{"formula": "HfRuCu4", "sg": "F-43m", "xc": "DFT-HSE06", "calculated VBM–CBM gap [eV]": 0.0}
{"formula": "ScAlN2", "sg": "Pmc2_1", "case": "-0.75% uniaxial strain along [010]", "xc": "DD-r2SCANH", "calculated VBM–CBM gap [eV]": 3.4}
{"formula": "TaNi5", "sg": "F-43m", "xc": "DFT-HSE06", "calculated VBM–CBM gap [eV]": 0.0}
{"formula": "Rb2AgNbO4", "sg": "I-42m", "case": "on the lattice of Rb2KNbO4", "xc": "sX-LDA", "calculated VBM–CBM gap [eV]": 3.2}
{"formula": "PtNi4", "sg": "I4/m", "xc": "DFT-HSE06", "calculated VBM–CBM gap [eV]": 0.0}
{"formula": "Mg2Zn3STe4", "sg": "R3m", "xc": "DFT-HSE06", "calculated VBM–CBM gap [eV]": 1.6}
{"formula": "BaC2", "sg": "C2/c", "xc": "optB88-vdW", "calculated VBM–CBM gap [eV]": 2.0}
{"formula": "FeAsTe", "sg": "P21/c", "xc": "PBEsol+DMFT", "calculated VBM–CBM gap [eV]": 0.5}
{"formula": "Ga2PSb", "sg": "I-42d", "xc": "HSE12", "calculated VBM–CBM gap [eV]": 1.9}
{"formula": "Sc3Pd2Mg", "sg": "P4/mmm", "xc": "rev-vdW-DF2", "calculated VBM–CBM gap [eV]": 0.0}
{"formula": "CuTi2As3", "sg": "P-4m2", "case": "on the lattice of CuHf2As3", "xc": "DFT-HSE06", "calculated VBM–CBM gap [eV]": 0.0}
{"formula": "Ge2S3", "sg": "R-3", "case": "-1% uniaxial strain along [0001]", "xc": "DFT (LDA)", "calculated VBM–CBM gap [eV]": 0.2}
{"formula": "TaNbVN3", "sg": "Cm", "xc": "DFT-HSE06", "calculated VBM–CBM gap [eV]": 0.0}
{"formula": "ScOBr", "sg": "Imma", "xc": "HSE06+D3(BJ)", "calculated VBM–CBM gap [eV]": 4.9}
{"formula": "ZrSnO4", "sg": "I4_1/amd", "xc": "DD-PBE0", "calculated VBM–CBM gap [eV]": 4.9}
{"formula": "cadmoselite (CdSe)", "case": "-1% uniaxial strain along [1-100]", "xc": "GW (G₀W₀@PBEsol)", "calculated VBM–CBM gap [eV]": 1.2, "observed": "unstrained CdSe (P63mc): band gap = 1.7 eV (bulk)"}
{"formula": "BaCu2Al", "sg": "R-3m", "xc": "DFT-PBEsol", "calculated VBM–CBM gap [eV]": 0.0}
{"formula": "Zn4Al3GaP4O4", "sg": "P1", "xc": "DFT-HSE06", "calculated VBM–CBM gap [eV]": 2.2}
{"formula": "In2PAs", "sg": "P3m1", "case": "-2.4% biaxial strain in the (0001) plane", "xc": "DFT-HSE06", "calculated VBM–CBM gap [eV]": 0.6}
{"formula": "half-Heusler ZrIrAs", "xc": "PBE0", "calculated VBM–CBM gap [eV]": 1.8}
{"formula": "Tl2SCl6", "sg": "Fm-3m", "xc": "DFT-HSE06", "calculated VBM–CBM gap [eV]": 2.7}
{"formula": "MgZnY", "sg": "P-62m", "xc": "DFT-HSE06", "calculated VBM–CBM gap [eV]": 0.0}
{"formula": "CaPb2WO6", "sg": "C2/m", "xc": "DFT-PBEsol", "calculated VBM–CBM gap [eV]": 1.9}
{"formula": "CsRbMg2Cl6", "sg": "Fm-3m", "xc": "DFT-r2SCAN", "calculated VBM–CBM gap [eV]": 5.1}